First-principles data

Q: What does r2SCAN meta-GGA give for ScAg5 [C2/m, #12]?
A: The bulk modulus B_0 is 99 GPa.

Q: What does r2SCAN meta-GGA give for Pr2Dy3Si4 [P21/c, #14]?
A: The bulk modulus B_0 is 77 GPa.

Q: What does r2SCAN meta-GGA give for NbFe3Ni12 [P4/mmm, #123]?
A: The bulk modulus B_0 is 217 GPa.

Task: estimate the r2SCAN meta-GGA result for LaIn4 [Imma, #74].
Answer: bulk modulus B_0 54 GPa